At the r²SCAN level, TaWB₃ (space group Cmcm) shows a CIE 1976 lightness of 86, an a* value of -2, a CIELAB b* of 8 and a chroma (C*ab) of 8.